First-principles data

compound; space group; measured; functional; enthalpy of formation [eV/atom]
Cu3 K2 S3; P-62m, #189; -; r²SCAN+rVV10; -0.71
Nb1 Se2 Ta2; I4/mmm, #139; -; vdW-DF3-opt2; -0.54
Nb3 O8 Rb1; Cmcm, #63; -; r²SCAN+rVV10; -2.88
La1 P1 S3 Se1; I4_1cd, #110; -; r²SCAN+rVV10; -1.26
Al5 Ni2 Sc1; I4/mmm, #139; -; r2SCAN; -0.57
Ba1 N6; P2_1/m, #11; formation enthalpy = -22 kJ/mol; r2SCAN; -0.23
Bi1 Nb2 S4; R-3m, #166; -; r2SCAN; -1.06
YCl3; P63/mcm; YCl3 (CrCl3 type, C2/m): formation enthalpy = -232.7 kcal/mol (298 K); vdW-DF-cx; -2.39
B4 Sc3; Immm, #71; -; r2SCAN; -0.70
Ba1 Te4 Th1; P-1, #2; -; r²SCAN+rVV10; -1.48
Ge1 Mn1 Pd1; P-62m, #189; -; r2SCAN; -0.40
Sb(NH2)S; Immm; -; optB86b-vdW; -0.17